tetragonal SrCuSF (No. 129), V_S | DD-RSH-CAM | (+/2+) thermodynamic transition level above the valence band edge: 1.18 eV | (+/2+) thermodynamic transition level below the conduction band edge: 2.75 eV | (0/+) thermodynamic transition level above the valence band edge: 1.34 eV | (0/+) thermodynamic transition level below the conduction band edge: 2.59 eV | (-/0) thermodynamic transition level above the valence band edge: 3.55 eV | (-/0) thermodynamic transition level below the conduction band edge: 0.37 eV
trigonal Ca₃Cu₂Zn₂As₄ (No. 164), Hᵢ | r²SCAN with HSE06 band edges | (-/0) thermodynamic transition level above the valence band edge: 0.01 eV | (-/0) thermodynamic transition level below the conduction band edge: 0.66 eV
hexagonal La₂O₃, N_O | hybrid DFT (HSE06) (remark: the host may rearrange around N_O(+7); N_O(+7) may not be converged; the host may rearrange around N_O(+5); N_O(+5) may not be converged) | (5+/7+) thermodynamic transition level above the valence band edge: 0.60 eV | (5+/7+) thermodynamic transition level below the conduction band edge: 4.71 eV
triclinic Sr₃Ge₂B₆O₁₆ (No. 2), Al_Ge | r²SCAN with HSE06 band edges (remark: further charges may be stable) | (-/0) thermodynamic transition level above the valence band edge: 1.67 eV | (-/0) thermodynamic transition level below the conduction band edge: 4.94 eV